We ran HSE06@PBE on a nanosheet of 1T-hafnium disulfide (P$\bar{3}$m1, trigonal) (5L) and found that its ionization potential (IP) is 6.8 eV.

We ran PBE on a (110)-oriented surface of Ge$_{2}$N$_{2}$O (Imm2, orthorhombic) (11.8 Å slab) and found that its ionization potential (IP) is 6.8 eV.

We ran r2SCAN on a (11$\bar{2}$0)-oriented surface of wurtzite boron phosphide (7.9 Å slab) and found that its ionization potential (IP) is 5.9 eV.

We ran r2SCAN on a (100)-oriented surface of In$_{4}$GaP$_{2}$As$_{3}$ (Imm2, orthorhombic) (8.5 Å slab) and found that its ionization potential (IP) is 5.2 eV.

We ran optB88-vdW on the (100) surface of MgZnF4 (Cmmm) (12.9 Å film) and found that its ionization potential (IP) is 9.5 eV.

We ran r2SCAN on the (100) surface of SrCaTi2O6 (I-42m) (10.9 Å film) and found that its ionization potential (IP) is 6.5 eV.

We ran PBE0@PBE on a (111)-oriented surface of antifluorite sodium telluride (16.4 Å slab) and found that its ionization potential (IP) is 5.0 eV.

When the (10-10) surface of w-BN (P63mc) (8.8 Å film) is calculated with HSEsol, the ionization potential (IP) is 7.2 eV.

When the (11-20) surface of MgPbSSe (R3m) (4.0 Å film) is calculated with HSE06@PBE, the ionization potential (IP) is 5.9 eV.

When v$_{\mathrm{Ge}}^{0}$ in a sheet of GeSb$_{2}$Se$_{2}$Te$_{2}$ (28 atoms per supercell) is calculated with optB88-vdW (remark: doubtful), the ionization potential (IP) is 6.0 eV.

We ran revPBE on the (11-20) surface of InBP2 (R3m) (7.4 Å film) and found that its ionization potential (IP) is 4.9 eV.

We ran PBEsol on the (100) surface of In2Al2S5O (C2) (4.5 Å film) and found that its ionization potential (IP) is 5.8 eV.

When a (110)-oriented surface of zinc-blende SiGe (9.8 Å layer with hydrogen surface passivation) is calculated with PBE0@PBE, the ionization potential (IP) is 5.1 eV.

When a nanosheet of hexagonal H$_{2}$CdO$_{2}$ (2L) is calculated with PBE+D3(BJ), the ionization potential (IP) is 4.4 eV.

When a sheet of CdI2 (under +2.25% of biaxial strain in its plane) is calculated with r2SCAN, the ionization potential (IP) is 6.7 eV.

When a sheet of HfSnS4 (C2/m) (1 layer) is calculated with LDA, the ionization potential (IP) is 6.7 eV.